bare Si(100), with buckled dimers (p(2×2)) versus amorphous Si2N2O with 1.7 NH2, 3.4 OH and 3.4 NH per nm², initial uptake of BCl3 with no inhibitor, precursor at 10 Pa | transition-state theory on HSE06-D3(BJ)//r2SCAN+rVV10 (no better than guessing on published processes) (remark: r2SCAN+rVV10 missed its lab check on sticking probabilities; first steps on ideal surfaces, not a film's selectivity; one patch of a glass that a learned potential made; the slab has a lower form; this approach missed its lab check on selectivity; uptake on bare Si may be too high) | log10 of the uptake rate on bare Si over that on Si2N2O (400 °C) 0.0 | log10 of the uptake rate on bare Si over that on Si2N2O (500 °C) -0.9